First-principles data

According to rev-vdW-DF2, an ordered monolayer of the aminosilane C10H12F5NSi (O-H* + R-SiMe2(NMe2) → O-SiMe2R* + HNMe2, R = pentafluorophenyl) on 4H-SiC (0001) bearing a single OH on each uppermost Si atom (grafting density 2.04 molecules/nm², 1 per simulation cell) (remark: this kind of calculation missed its lab check; on the hexagonally stacked one of this polytype's two terraces; such changes were mostly too negative; the uncoated slab has two close forms, which differ in work function) has a WF shift vs. uncoated substrate (flat-band vacuum-level step) of 0.74 eV.

According to BEEF-vdW on rev-vdW-DF2 geometries, an ordered monolayer of the phosphonic acid C11H26NO3P (R-PO(OH)2 → RPO3H* + ½ H2, R = 11-aminoundecyl) on adsorbate-free Al(111) surface (grafting density 4.15 molecules/nm², 2 per simulation cell) (remark: this kind of calculation missed its lab check; such changes were mostly too negative; a thicker slab binds a little more weakly) has a ΔΦ of -2.04 eV.

According to BEEF-vdW on rev-vdW-DF2 geometries, an ordered monolayer of the carboxylic acid C13H23F3O2 (R-COOH → RCOO* + ½ H2, R = 12,12,12-trifluorododecyl) on bare Ni(111) (3.85 molecules per nm², 1 per cell) (remark: this kind of calculation missed its lab check; such changes were mostly too negative) has a ΔΦ of -0.38 eV.

At the r2SCAN+rVV10 on rev-vdW-DF2 geometries level, an ordered monolayer of the alcohol C10H5F17O (R-OH → RO* + ½ H2, R = 1H,1H,2H,2H-perfluorodecyl) on bare Co(0001) (3.81 molecules per nm², 2 per cell) (remark: this kind of calculation missed its lab check; such changes were mostly too negative) shows a ΔΦ of 0.27 eV.

At the BEEF-vdW on rev-vdW-DF2 geometries level, an ordered monolayer of the amine C18H39N (R-NH2 → RNH2*, R = octadecyl) on bare (100) surface of MgO (grafting density 3.25 molecules/nm², 2 per simulation cell) (remark: this kind of calculation missed its lab check; such changes were mostly too negative) shows a WF shift vs. uncoated substrate (flat-band vacuum-level step) of -1.26 eV.

According to r2SCAN+rVV10 on rev-vdW-DF2 geometries, an ordered monolayer of the alcohol C12H26O (R-OH → RO* + ½ H2, R = dodecyl) on adsorbate-free Pt(111) surface (grafting density 5 molecules/nm², 1 per simulation cell) (remark: this kind of calculation missed its lab check; such changes were mostly too negative) has a ΔΦ of -1.25 eV.

According to optB88-vdW on rev-vdW-DF2 geometries, an ordered monolayer of the phosphonic acid C6H7O3P (R-PO(OH)2 → RPO3H* + ½ H2, R = phenyl) on bare (110) surface of NiAl (grafting density 4.33 molecules/nm², 2 per simulation cell) (remark: this kind of calculation missed its lab check; such changes were mostly too negative; noisy by about 0.05 eV) has a ΔΦ of -2.00 eV.

At the r2SCAN+rVV10 on rev-vdW-DF2 geometries level, an ordered monolayer of the carboxylic acid C11H5F17O2 (R-COOH → RCOO* + ½ H2, R = 1H,1H,2H,2H-perfluorodecyl) on adsorbate-free Cu(110) surface (grafting density 2.79 molecules/nm², 1 per simulation cell) (remark: this kind of calculation missed its lab check; such changes were mostly too negative; a thicker slab binds a little more weakly) shows a ΔΦ of 0.87 eV.

At the rev-vdW-DF2 level, an ordered monolayer of the thiol C11H25NS (R-SH → RS* + H*, R = 11-aminoundecyl, H* on a surface anion) on bare monoclinic ZrO2(-111) (4.51 molecules per nm², 2 per cell) (remark: this kind of calculation missed its lab check; such changes were mostly too negative; protons moved, so the layer isn't quite the equation's product) shows a WF shift vs. uncoated substrate (flat-band vacuum-level step) of -0.31 eV.

According to r2SCAN+rVV10 on rev-vdW-DF2 geometries, an ordered monolayer of the phosphonic acid C6H7O3P (R-PO(OH)2 → RPO3H* + H*, R = phenyl, H* on a surface anion) on bare tetragonal SrTiO3(001), SrO-ended (3.3 molecules per nm², 1 per cell) (remark: this kind of calculation missed its lab check; such changes were mostly too negative; protons moved, so the layer isn't quite the equation's product) has a WF shift vs. uncoated substrate (flat-band vacuum-level step) of 2.63 eV.

According to r2SCAN+rVV10 on rev-vdW-DF2 geometries, an ordered monolayer of the sulfonic acid C10H5F17O3S (R-SO3H → RSO3* + H*, R = 1H,1H,2H,2H-perfluorodecyl, H* on a surface anion) on bare rutile GeO2(110) (3.74 molecules per nm², 2 per cell) (remark: this kind of calculation missed its lab check; sensitive to the slab's thickness; such changes were mostly too negative) has a WF shift vs. uncoated substrate (flat-band vacuum-level step) of -0.20 eV.

At the r2SCAN+rVV10 on rev-vdW-DF2 geometries level, an ordered monolayer of the phosphonic acid C2H7O3P (R-PO(OH)2 → RPO3H* + ½ H2, R = ethyl) on adsorbate-free Ta(110) surface (grafting density 4.35 molecules/nm², 1 per simulation cell) (remark: this kind of calculation missed its lab check; such changes were mostly too negative) shows a ΔΦ of -2.77 eV.

At the optB88-vdW on rev-vdW-DF2 geometries level, an ordered monolayer of the thiol C7H8S (R-SH → RS* + H*, R = benzyl, H* on a surface anion) on bare (10-10) surface of AlN (grafting density 4.32 molecules/nm², 2 per simulation cell) (remark: this kind of calculation missed its lab check; such changes were mostly too negative) shows a WF shift vs. uncoated substrate (flat-band vacuum-level step) of -0.32 eV.

According to BEEF-vdW on rev-vdW-DF2 geometries, an ordered monolayer of the phosphonic acid C12H27O3P (R-PO(OH)2 → RPO3H* + ½ H2, R = dodecyl) on adsorbate-free Ag(111) surface (grafting density 3.97 molecules/nm², 2 per simulation cell) (remark: this kind of calculation missed its lab check; such changes were mostly too negative) has a ΔΦ of -0.35 eV.

At the rev-vdW-DF2 level, an ordered monolayer of the carboxylic acid C11H5F17O2 (R-COOH → RCOO* + ½ H2, R = 1H,1H,2H,2H-perfluorodecyl) on adsorbate-free Nb(110) surface (grafting density 3.26 molecules/nm², 1 per simulation cell) (remark: this kind of calculation missed its lab check; such changes were mostly too negative; a carboxylate has bent over, and binds through its carbon too) shows a ΔΦ of 0.70 eV.

At the BEEF-vdW on rev-vdW-DF2 geometries level, an ordered monolayer of the thiol C6H6S (R-SH → RS* + ½ H2, R = phenyl) on bare CoSi2(111), ending in a Si-Co-Si trilayer (grafting density 3.28 molecules/nm², 2 per simulation cell) (remark: this kind of calculation missed its lab check; such changes were mostly too negative) shows a ΔΦ of -1.43 eV.

At the r2SCAN+rVV10 on rev-vdW-DF2 geometries level, an ordered monolayer of the thiol C6HF5S (R-SH → RS* + H*, R = pentafluorophenyl, H* on a surface anion) on bare GaN(10-10) (3.04 molecules per nm², 1 per cell) (remark: this kind of calculation missed its lab check; such changes were mostly too negative) shows a WF shift vs. uncoated substrate (flat-band vacuum-level step) of 0.50 eV.

According to BEEF-vdW on rev-vdW-DF2 geometries, an ordered monolayer of the carboxylic acid C9H18O2 (R-COOH → RCOO* + ½ H2, R = octyl) on bare Pd(111) (5.09 molecules per nm², 1 per cell) (remark: this kind of calculation missed its lab check; r2SCAN+rVV10's magnetism here may be an artefact; such changes were mostly too negative) has a ΔΦ of -1.15 eV.

According to optB88-vdW on rev-vdW-DF2 geometries, an ordered monolayer of the phosphonic acid C11H26NO3P (R-PO(OH)2 → RPO3H* + H*, R = 11-aminoundecyl, H* on a surface anion) on pristine anatase TiO2(101) (grafting density 5.17 molecules/nm², 2 per simulation cell) (remark: this kind of calculation missed its lab check; such changes were mostly too negative; protons moved, so the layer isn't quite the equation's product) has a WF shift vs. uncoated substrate (flat-band vacuum-level step) of -1.82 eV.

At the BEEF-vdW on rev-vdW-DF2 geometries level, an ordered monolayer of the thiol C11H25NS (R-SH → RS* + ½ H2, R = 11-aminoundecyl) on bare Rh(111) (4.02 molecules per nm², 1 per cell) (remark: this kind of calculation missed its lab check; such changes were mostly too negative) shows a ΔΦ of -2.35 eV.

According to BEEF-vdW on rev-vdW-DF2 geometries, an ordered monolayer of the aminosilane C16H37NSi (O-H* + R-SiMe2(NMe2) → O-SiMe2R* + HNMe2, R = dodecyl) on hydroxylated wurtzite ZnO(0001), with 5.6 bridging OH per nm² (grafting density 2.22 molecules/nm², 2 per simulation cell) (remark: this kind of calculation missed its lab check; the polar slab has an unscreened field; such changes were mostly too negative) has a WF shift vs. uncoated substrate (flat-band vacuum-level step) of 0.65 eV.

At the BEEF-vdW on rev-vdW-DF2 geometries level, an ordered monolayer of the alcohol C4H10O (R-OH → RO* + H*, R = butyl, H* on a surface anion) on bare hexagonal La2O3(0001) (4.99 molecules per nm², 2 per cell) (remark: this kind of calculation missed its lab check; such changes were mostly too negative; includes a rearrangement of the surface) shows a WF shift vs. uncoated substrate (flat-band vacuum-level step) of -0.78 eV.

At the BEEF-vdW on rev-vdW-DF2 geometries level, an ordered monolayer of the carboxylic acid C5H10O2 (R-COOH → RCOO* + ½ H2, R = butyl) on bare (100) surface of ZrN (grafting density 3.18 molecules/nm², 1 per simulation cell) (remark: this kind of calculation missed its lab check; such changes were mostly too negative) shows a ΔΦ of 0.15 eV.

According to r2SCAN+rVV10 on rev-vdW-DF2 geometries, an ordered monolayer of the alkyne C10H18 (Si-H* + R-C≡CH → Si-CH=CHR*, R = octyl) on hydrogen-terminated silicon (110) surface with a single hydrogen atom on every outermost silicon atom (grafting density 4.79 molecules/nm², 2 per simulation cell) (remark: this kind of calculation missed its lab check; such changes were mostly too negative) has a WF shift vs. uncoated substrate (flat-band vacuum-level step) of -1.13 eV.